A neutral vacant O site in Na$_{2}$Ti$_{2}$Si$_{2}$O$_{9}$ in Pbcn was studied in r2SCAN+U, where its vacancy-induced Δμ$_{tot}$ equals 2 μB.

Au$_{2}$InBi in Pm was studied in r2SCAN, where its enthalpy of formation equals -0.11 eV atom⁻¹.

La$_{2}$ZnSnO$_{6}$ in P2$_{1}$/c was studied in r2SCAN+U, scaled to measurement, where its photoluminescence (PL) emission energy of divalent manganese from r2SCAN with a Hubbard U correction equals 1.80 eV.

Within r2SCAN, the (0001) surface of Zr5Al2C3 in R-3m is found to have an adsorption energy of the undissociated H$_{2}$ molecule with the r²SCAN meta-GGA of -0.22 eV.

La3BiSe6 in Pnnm was studied in r2SCAN+rVV10, where its volume per atom equals 28.0 Å³ per atom.

Sc$_{5}$AsS$_{4}$ in Immm was studied in r2SCAN+rVV10, where its net magnetic moment μ equals 0.00 μB/atom.

the (123) Au$_{2}$GaBO$_{4}$ surface in I$\bar{4}$ was studied in r2SCAN, where its surface formation energy equals 0.17 J/m².

the (010) Ta$_{3}$GaC surface in Cmcm was studied in r2SCAN, where its vacuum work function equals 4.54 eV.

Within HSE06, La$_{3}$IrSi$_{6}$O$_{18}$ in P3 is found to have a calculated lowest direct bandgap of 4.03 eV.

Within r2SCAN, NaNd(SO$_{4}$)$_{2}$ in P$\bar{1}$ is found to have a bulk elastic modulus of 66 GPa.

Within HSE06, MgZn$_{3}$O$_{4}$ in Pmn2$_{1}$ is found to have a net magnetic moment μ of 0.00 μB/atom.

The (112) surface of CuAu-ordered InGaSb2 in P-4m2 was studied in r2SCAN (remark: on (112), C nearest to Sb, O to Ga and Sb), where its r2SCAN activation energy for CO$_{2}$ dissociation from the gas phase equals 1.888 eV.

Within r2SCAN, the (01-15) surface of ZrTi3N4 in R-3m is found to have a vacuum work function of 2.67 eV.

Within r2SCAN, a neutral vacant O site in Sr$_{8}$Rh$_{3}$RuO$_{16}$ in I$\bar{4}$ (O-rich) is found to have a defect formation enthalpy ΔH$_{f}$ of 2.77 eV.

Within r2SCAN, the (102) LaNiAl$_{6}$ surface in P4/mmm (no spin) is found to have a vacuum work function of 4.30 eV.

Within r2SCAN, a neutral vacant Si site in Na$_{2}$MgSiO$_{4}$ in Pc (Si-rich) is found to have a defect formation enthalpy ΔH$_{f}$ of 14.35 eV.

Within r2SCAN+rVV10, the (100) ZnGaAlS$_{4}$ surface in I$\bar{4}$ is found to have a surface formation energy of 0.84 J/m².

The (10-10) surface of Hf2CuN in P63/mmc was studied in r2SCAN, where its surface formation energy equals 1.72 J/m².

HgC$_{4}$N$_{2}$H$_{14}$Br$_{4}$ in P2$_{1}$/c was studied in r2SCAN+D4, where its enthalpy of formation equals -0.38 eV atom⁻¹.

Within r2SCAN, the (10$\bar{1}$2) MgHf$_{2}$N$_{3}$ surface in P$\bar{3}$m1 is found to have a surface formation energy of 1.49 J/m².

Within r2SCAN, the (150) Ni$_{7}$Ge$_{4}$ surface in Cmcm (no spin) is found to have a surface formation energy of 1.46 J/m².

Within r2SCAN, CeCoGa in C2/m is found to have a volumetric mass density of 8.20 g/cm3, an E$_{compound}$ − E$_{competing}$ phases of -90 meV per atom, a cohesive energy (E$_{coh}$) of 4.37 eV atom⁻¹ and an electronic DOS g(E$_{F}$) of 0.64 per eV per atom.

Within HSE06, La$_{8}$Ga$_{7}$MoO$_{24}$ in P$\bar{1}$ is found to have a volumetric mass density of 7.18 g/cm3 and an E$_{compound}$ − E$_{competing}$ phases of 27 meV per atom.

Ta3SI3Br4 in P3m1 was studied in rev-vdW-DF2, where its enthalpy of formation equals -0.78 eV atom⁻¹.

HgCdO$_{2}$ in C2/m was studied in r2SCANh, where its calculated lowest direct bandgap equals 1.80 eV, its calculated band gap including spin-orbit coupling equals 1.82 eV, its volumetric mass density equals 8.95 g/cm3 and its E$_{compound}$ − E$_{competing}$ phases equals -17 meV per atom.

the (001) LiHf$_{2}$N$_{3}$ surface in Cmcm was studied in r2SCAN, where its surface formation energy equals 1.20 J/m².

the (11$\bar{2}$0) Y$_{2}$In surface in P6$_{3}$/mmc was studied in PBEsol, where its surface formation energy equals 1.04 J/m².

Nb15AgB16 in Cmm2 was studied in r2SCAN, where its calculated VBM–CBM gap equals 0.00 eV.

Within r2SCAN, Ca$_{3}$MgO$_{4}$ in Cmmm is found to have a volumetric mass density of 3.41 g/cm3, an E$_{compound}$ − E$_{competing}$ phases of 85 meV per atom and a cohesive energy (E$_{coh}$) of 5.49 eV atom⁻¹.

Within r2SCAN+rVV10, Sn$_{4}$Te$_{3}$Se in P2/c is found to have a shear modulus of 28 GPa and a Young's modulus (Y) of 69 GPa.

The (20-25) surface of Nb6Zn7 in R-3m was studied in r2SCAN, where its vacuum work function equals 4.16 eV.

Within r2SCAN+D4, Hf$_{4}$Bi$_{3}$Te in Pmmn is found to have an exfoliation energy of 22.3 meV/Å^2 and an exfoliation energy excluding the vdW contribution of 10.3 meV/Å^2.